{"compound": "gas-phase reaction Hf(nBu)(NMe2)3 → Hf(NMe2)3 + nBu", "method": "a collision-limit estimate on ωB97M-V//PBE0-D3(BJ)", "remark": "not checked against measurements", "log10 of an upper bound on the high-pressure rate constant in s⁻¹ (200 °C)": -15.4, "log10 of an upper bound on the high-pressure rate constant in s⁻¹ (300 °C)": -9.1, "log10 of an upper bound on the high-pressure rate constant in s⁻¹ (400 °C)": -4.7}
{"compound": "the gas-phase reaction InH2(SMe) → InH2 + SMe", "method": "a collision-limit estimate on ωB97M-V//PBE0-D3(BJ)", "remark": "not checked against measurements", "log10 of an upper bound on the high-pressure rate constant in s⁻¹ (200 °C)": -16.0, "log10 of an upper bound on the high-pressure rate constant in s⁻¹ (300 °C)": -10.2, "log10 of an upper bound on the high-pressure rate constant in s⁻¹ (400 °C)": -6.1}
{"compound": "gas-phase reaction ZnMe2(NMe3) → ZnMe2 + NMe3", "method": "a collision-limit estimate on r2SCAN-D4//PBE0-D3(BJ)", "remark": "not checked against measurements", "log10 of an upper bound on the high-pressure rate constant in s⁻¹ (200 °C)": 12.8}
{"compound": "gas-phase reaction InFCl2 → InFCl + Cl", "method": "a collision-limit estimate on r2SCAN-D4//PBE0-D3(BJ)", "remark": "not checked against measurements", "log10 of an upper bound on the high-pressure rate constant in s⁻¹ (200 °C)": -21.6, "log10 of an upper bound on the high-pressure rate constant in s⁻¹ (300 °C)": -14.9, "log10 of an upper bound on the high-pressure rate constant in s⁻¹ (400 °C)": -10.1}
{"compound": "gas-phase reaction NH2Cl → NH2 + Cl", "method": "a collision-limit estimate on PBE0-D3(BJ)", "remark": "not checked against measurements", "log10 of an upper bound on the high-pressure rate constant in s⁻¹ (200 °C)": -11.7, "log10 of an upper bound on the high-pressure rate constant in s⁻¹ (300 °C)": -6.8, "log10 of an upper bound on the high-pressure rate constant in s⁻¹ (400 °C)": -3.3}
{"compound": "the gas-phase reaction [AlH2(NEtMe)]2 → 2 AlH2(NEtMe)", "method": "a collision-limit estimate on ωB97M(2)//PBE0-D3(BJ)", "remark": "not checked against measurements", "log10 of an upper bound on the high-pressure rate constant in s⁻¹ (200 °C)": -4.4, "log10 of an upper bound on the high-pressure rate constant in s⁻¹ (300 °C)": 0.0, "log10 of an upper bound on the high-pressure rate constant in s⁻¹ (400 °C)": 3.1}
{"compound": "gas-phase reaction MnI(CO)5 → MnI(CO)4 + CO", "method": "a collision-limit estimate on ωB97M-V//PBE0-D3(BJ)", "remark": "not checked against measurements", "log10 of an upper bound on the high-pressure rate constant in s⁻¹ (200 °C)": 5.5, "log10 of an upper bound on the high-pressure rate constant in s⁻¹ (300 °C)": 7.8, "log10 of an upper bound on the high-pressure rate constant in s⁻¹ (400 °C)": 9.4}
{"compound": "gas-phase reaction MoI3 → MoI2 + I", "method": "a collision-limit estimate on ωB97M(2)//PBE0-D3(BJ)", "remark": "not checked against measurements", "log10 of an upper bound on the high-pressure rate constant in s⁻¹ (200 °C)": -11.4, "log10 of an upper bound on the high-pressure rate constant in s⁻¹ (300 °C)": -6.4, "log10 of an upper bound on the high-pressure rate constant in s⁻¹ (400 °C)": -2.9}
{"compound": "gas-phase reaction InMe2(OPh) → InMe2 + OPh", "method": "a collision-limit estimate on CCSD(T)//PBE0-D3(BJ)", "remark": "not checked against measurements", "log10 of an upper bound on the high-pressure rate constant in s⁻¹ (200 °C)": -12.7, "log10 of an upper bound on the high-pressure rate constant in s⁻¹ (300 °C)": -7.0, "log10 of an upper bound on the high-pressure rate constant in s⁻¹ (400 °C)": -3.1}
{"compound": "gas-phase reaction InMe2(iPr) → InMe2 + iPr", "method": "a collision-limit estimate on r2SCAN-D4//PBE0-D3(BJ)", "remark": "not checked against measurements", "log10 of an upper bound on the high-pressure rate constant in s⁻¹ (200 °C)": -2.3, "log10 of an upper bound on the high-pressure rate constant in s⁻¹ (300 °C)": 1.4, "log10 of an upper bound on the high-pressure rate constant in s⁻¹ (400 °C)": 4.0}
{"compound": "the gas-phase reaction InH2(hmds) → InH2 + hmds", "system": "hmds: bis(trimethylsilyl)amido", "method": "a collision-limit estimate on ωB97M-V//PBE0-D3(BJ)", "remark": "not checked against measurements", "log10 of an upper bound on the high-pressure rate constant in s⁻¹ (200 °C)": -18.9, "log10 of an upper bound on the high-pressure rate constant in s⁻¹ (300 °C)": -12.2, "log10 of an upper bound on the high-pressure rate constant in s⁻¹ (400 °C)": -7.6}
{"compound": "gas-phase reaction InMe2(OiPr) → InMe2 + OiPr", "method": "a collision-limit estimate on r2SCAN-D4//PBE0-D3(BJ)", "remark": "not checked against measurements", "log10 of an upper bound on the high-pressure rate constant in s⁻¹ (200 °C)": -15.8, "log10 of an upper bound on the high-pressure rate constant in s⁻¹ (300 °C)": -9.6, "log10 of an upper bound on the high-pressure rate constant in s⁻¹ (400 °C)": -5.3}
{"compound": "gas-phase reaction AsMe2(CF3) → AsMe2 + CF3", "method": "a collision-limit estimate on r2SCAN-D4//PBE0-D3(BJ)", "remark": "not checked against measurements", "log10 of an upper bound on the high-pressure rate constant in s⁻¹ (200 °C)": -9.6, "log10 of an upper bound on the high-pressure rate constant in s⁻¹ (300 °C)": -4.6, "log10 of an upper bound on the high-pressure rate constant in s⁻¹ (400 °C)": -1.1}
{"compound": "gas-phase reaction Rh(iPr-amd)(cod) → Rh(cod) + iPr-amd", "system": "cod: 1,5-cyclooctadiene, iPr-amd: N,N'-diisopropylacetamidinato", "method": "a collision-limit estimate on PBE0-D3(BJ)", "remark": "not checked against measurements", "log10 of an upper bound on the high-pressure rate constant in s⁻¹ (200 °C)": -19.0, "log10 of an upper bound on the high-pressure rate constant in s⁻¹ (300 °C)": -11.9, "log10 of an upper bound on the high-pressure rate constant in s⁻¹ (400 °C)": -6.9}
{"compound": "gas-phase reaction YCl2(NH2) → YCl2 + NH2", "method": "a collision-limit estimate on ωB97M-V//PBE0-D3(BJ)", "remark": "not checked against measurements", "log10 of an upper bound on the high-pressure rate constant in s⁻¹ (200 °C)": -29.3, "log10 of an upper bound on the high-pressure rate constant in s⁻¹ (300 °C)": -21.1, "log10 of an upper bound on the high-pressure rate constant in s⁻¹ (400 °C)": -15.3}
{"compound": "gas-phase reaction SnMe3Et → SnMe3 + Et", "method": "a collision-limit estimate on PBE0-D3(BJ)", "remark": "not checked against measurements", "log10 of an upper bound on the high-pressure rate constant in s⁻¹ (200 °C)": -9.6, "log10 of an upper bound on the high-pressure rate constant in s⁻¹ (300 °C)": -4.5, "log10 of an upper bound on the high-pressure rate constant in s⁻¹ (400 °C)": -1.0}